hexagonal Al₂Zn₂O₅ [P6₃/mmc, #194] by r2SCAN → calculated band gap 2.67 eV
InF3 [R-3c] by PET-OMat-S+D3(BJ) (machine-learned potential) → elastic constant C44 37.41 GPa, Poisson's ratio (Hill average) 0.164, longitudinal speed of sound in a polycrystal 3.336 km/s, transverse speed of sound in a polycrystal 2.116 km/s, elastic Debye temperature 280.7 K
cubic PbCa₃S [Pm3̄m, #221], at 1 GPa by RPBE+D3 → volume 30.2 Å³/atom
monoclinic ordered Ga₀.₅Al₁.₅BAs₃ [Cm, #8], -1.5% biaxial strain in the (001) plane by PET-OMat-S (machine-learned potential) → energy relative to the unstrained cell 4.467 meV/atom, mean in-plane stress, positive in tension -2.453 GPa
orthorhombic Zr₂HfBa₃O₉ [Cmmm, #65] by PBEsol → longest distance from Hf to its first shell of neighbours 2.088 Å
WSTe, sheet, -1% biaxial strain in its plane by r2SCAN (remark: doubtful) → electron affinity 2.98 eV
t-zirconium(IV) oxide, +2.4% uniaxial strain along [110] by r2SCAN → calculated band gap 4.42 eV; vs measured: unstrained ZrO2 (tetragonal, P42/nmc): band gap = 5.8 eV
monoclinic CoPtGeSi [P2₁/m, #11] by AM05 → volume 13.8 Å³/atom
trigonal ordered ZnS₀.₅Se₀.₂₅Te₀.₂₅ [P3m1, #156], P3m1 order with 40% unlike pairs by PBEsol → calculated band gap 0.21 eV
orthorhombic ordered W₀.₅Mo₀.₅N [Imm2, #44], +1.6% biaxial strain in the (010) plane, other dimensions held by r2SCAN → density of states within about 0.2 eV of the Fermi level 0.408 states/eV per atom, energy relative to the unstrained cell 10.92 meV/atom, mean in-plane stress, positive in tension 10.82 GPa
rhombohedral LiHNb₂O₆ [R3, #146] by r2SCAN → hole mass (harmonic mean over directions) 1.748 m_e
orthorhombic Nb₃N₅ [Cmcm, #63], +2.4% uniaxial strain along [100] by PBE → volume 13.1 Å³/atom